Computed values

When a (111) film of TiAl3 (about 9 Å thick, with Rh for the outermost Al) is calculated with PBEsol, the density of states within about 0.2 eV of the Fermi level is 0.785 states/eV per atom.
We ran PBEsol on a neutral iridium vacancy (8-fold site) in Ir6CoGa5 (Immm) (calculated in a cell of 24 atoms) and found that its density of states within about 0.4 eV of the Fermi level is 0.563 states/eV per atom, its spin polarisation near the Fermi level is -32.85 %, its net spin moment of the cell is 4.259 μB and its largest spin moment on one atom is 1.688 μB.
We ran HSE12 on VNi3 (Pmmn) and found that its calculated band gap is 0.00 eV.
We ran r2SCAN on VNi6Ge6 (P6/mmm) and found that its density of states within about 0.4 eV of the Fermi level is 0.477 states/eV per atom, its spin polarisation near the Fermi level is -10.32 % and its largest spin moment on one atom is 2.088 μB.
When the (11-20) surface of NaLi2LaP2 (P-3m1) (6.4 Å film) is calculated with PBEsol, the ionization potential is 3.77 eV.
When bismuth incorporated on the silicon sublattice in Cu3Si (C2/m) (1 in every 8 substituted) is calculated with LDA, the density of states within about 0.4 eV of the Fermi level is 0.304 states/eV per atom.
We ran PBEsol on hafnium incorporated on the calcium sublattice in CaCu3 (R-3m) (1 in every 8 substituted) and found that its substitution energy is 1.04 eV.
We ran PET-OMat-S (machine-learned potential) on Co8Pt3 (C2/m) and found that its volume is 12.3 Å³ per atom.